DFT results

Si(001)-2×1 with adsorbed H on all spectator sites, band of the antisymmetric Si-H stretch of SiH3 bonded to Ge (2 modes per cell) at the reacting site after the step SiH3Cl(g) → SiH3* + Cl* (at the two atoms of one dimer (bare Ge and bare Ge)), 2.4 nm² cell; PBEsol (remark: not checked against measurements; the product may have lower forms); IR band intensity per simulation cell (electric field along the surface normal) 7.7 km/mol
amorphous SiO2 with 4.1 OH per nm², band of the Si-O stretch of OH bonded to Si (mixed with the bend of OH bonded to Si; motion of the slab's own bonds; the higher in wavenumber of 2 such; one mode per cell) at the reacting site after the step O-H* + SiH3(NiPr2) → O-SiH3* + HNiPr2, 1.5 nm² cell; rev-vdW-DF2 (remark: not checked against measurements; one small patch, and a learned potential made the glass; the product may have lower forms); IR band intensity per simulation cell (electric field along the surface normal) 3.3 km/mol